Calculated properties

Formula & Symmetry & System & Theory & Remark & Result \\
\hline
a Ga vacancy near the interface of pseudomorphic Al0.25Ga0.75N on GaN(0001) & - & 4.2 Å into the GaN from interface 2, the N face, (000-1), of GaN against Al0.25Ga0.75N, at a site bonded to 4 N, Fermi level at the VBM of GaN, against α-Ga & HISS & one site in one model; the defect moves or rebonds away from this site; includes a wider rearrangement of the stack; a hybrid's energy for a metal is a doubtful reference; not checked against measurements & formation energy (q = +3) 4.86 eV \\
HfSiO4 & I41/amd & Si on Hf's site next to interstitial H, charge +2, spin 1/2, about C1 symmetry, nucleus: Hf with 8 O at 2.05 to 2.56 Å, 2.15 Å from the atom with the most spin & PBEsol on HSE06 geometries & the isotropic part lacks core polarization & ¹⁷⁷Hf Fermi contact hyperfine interaction -11.1 MHz; ¹⁷⁷Hf anisotropic hyperfine parameter b (A∥ = a + 2b) 0.32 MHz \\
hydroxylated (101) face of α-cristobalite SiO$_{2}$ with 4.9 OH nm⁻² present as single silanols & - & band of the Si-O stretch of OH bonded to Ru and Si (mixed with the bend of CH bonded to two C and Ru; one mode per cell) at the reacting site before the step O-Ru(C5H5)* + H2O + H2O → O-Ru(OH)* + CpH + H2O (earlier: RuCp2 binds at O-H and loses Cp as CpH), 1.6 nm² cell & PBEsol & such values missed their lab check in r2SCAN+rVV10 & harmonic frequency 838 cm-1 \\
amorphous In-Ga-Zn oxide (In:Ga:Zn = 2:3:1) & - & Ga atom (bonded to 4 O; 3.59 Å from the defect) at an O vacancy holding one H (charge +1; as H on metal; the missing O was bonded to 2 In, 1 Ga and 1 Zn; nearest metals Ga at 2.1 Å, In at 2.2 Å, Zn at 2.3 Å, In at 2.9 Å and Ga at 3.5 Å) & r²SCAN & such values missed their lab check; a learned potential made the glass & ⁷¹Ga quadrupolar coupling constant C_Q -15.5 MHz; asymmetry parameter η of the electric field gradient tensor 0.13 \\